Calculated properties

When AgMoF6 (space group P-1) is calculated with r2SCAN+U shifted to the HSE06 gap, the refractive index for 589 nm light polarised at an angle of 40° to the a-axis is 1.83, the refractive index at 589 nm in a direction 6° from the b axis is 1.95 and the principal refractive index at 589 nm (axis inclined 44° to c) is 2.06.

We ran r2SCAN shifted to the HSE06 gap on NaLi2RuF6 (space group R3) and found that its refractive index at 589 nm (E ⊥ c) is 1.53 and its c-axis refractive index at 589 nm is 1.51.

We ran r2SCAN+rVV10 shifted to the HSE06 gap on RbPb2PuCl8 (space group Pmmm) and found that its refractive index at 589 nm for light polarized along a is 1.84, its refractive index at 589 nm for light polarized along b is 1.86 and its c-axis refractive index at 589 nm is 1.86.

We ran r2SCAN+rVV10 shifted to the HSE06 gap on KCuSeBr6 (space group C2) and found that its principal refractive index at 589 nm (axis inclined 20° to c) is 2.61, its refractive index at 589 nm for light polarized along b is 3.57 and its refractive index for 589 nm light polarised at an angle of 11° to the a-axis is 3.70.

When CsK2TlCl4 (space group P2/m) is calculated with r2SCAN+rVV10 shifted to the HSE06 gap, the refractive index at 589 nm nearly parallel to a* is 1.72, the refractive index at 589 nm for light polarized along b is 1.72 and the principal refractive index at 589 nm (axis inclined 9° to c) is 1.73.

When Mn3O4F2 (space group C2/m) is calculated with r2SCAN+U shifted to the HSE06 gap, the refractive index at 589 nm approximately along c* is 2.65, the refractive index for 589 nm light polarised at an angle of 7° to the a-axis is 3.00 and the refractive index at 589 nm for light polarized along b is 3.13.

We ran r2SCAN shifted to the HSE06 gap on bismite (bismuth trioxide) and found that its refractive index at 589 nm for light polarized along b is 2.45, its c-axis refractive index at 589 nm is 2.50 and its index of refraction for 589 nm light polarized perpendicular to the bc-plane is 2.57. Measurements on it find a refractive index of 2.45 (at 589 nm) and a refractive index of 2.43 (α, at 589 nm).

When Cs2Cu2ThTe4 (space group C2/m) is calculated with r2SCAN+rVV10 shifted to the HSE06 gap, the refractive index at 589 nm normal to the ab plane is 2.75, the refractive index at 589 nm for light polarized along b is 3.18 and the refractive index at 589 nm for light polarized along a is 3.36.

We ran r2SCAN shifted to the HSE06 gap on NaNbSeS (space group P6_3mc) and found that its refractive index at 589 nm (E ⊥ c) is 4.72 and its c-axis refractive index at 589 nm is 3.27.

We ran r2SCAN+rVV10 shifted to the HSE06 gap on ordered Sn0.5Ge0.5Se (space group Pmc2_1) and found that its refractive index at 589 nm for light polarized along a is 5.50, its refractive index at 589 nm for light polarized along b is 4.70 and its c-axis refractive index at 589 nm is 5.72.

When CsRb2PaO4 (space group C2/m) is calculated with r2SCAN shifted to the HSE06 gap, the refractive index for 589 nm light polarised at an angle of 28° to the a-axis is 1.77, the refractive index at 589 nm for light polarized along b is 1.86 and the principal refractive index at 589 nm (axis inclined 39° to c) is 1.90.

We ran r2SCAN+rVV10 shifted to the HSE06 gap on AgGaAt4 (space group I-4) and found that its refractive index at 589 nm (E ⊥ c) is 2.60 and its c-axis refractive index at 589 nm is 2.63.

We ran r2SCAN+U shifted to the HSE06 gap on LuTiO3 (space group Pnma) and found that its refractive index at 589 nm for light polarized along a is 2.50, its refractive index at 589 nm for light polarized along b is 2.26 and its c-axis refractive index at 589 nm is 2.49.

When CsNiBr3 (space group P63/mmc) is calculated with r2SCAN+U+rVV10 shifted to the HSE06 gap, the refractive index at 589 nm (E ⊥ c) is 1.93 and the c-axis refractive index at 589 nm is 1.96.

When NaLiCu2O4 (space group Cm) is calculated with r2SCAN shifted to the HSE06 gap, the principal refractive index at 589 nm (axis inclined 50° to c) is 1.68, the refractive index for 589 nm light polarised at an angle of 16° to the a-axis is 2.35 and the refractive index at 589 nm for light polarized along b is 2.69.

When Ba3MgPa2O9 (space group P-3m1) is calculated with r2SCAN shifted to the HSE06 gap + SOC, the refractive index at 589 nm (E ⊥ c) is 1.97 and the c-axis refractive index at 589 nm is 1.99.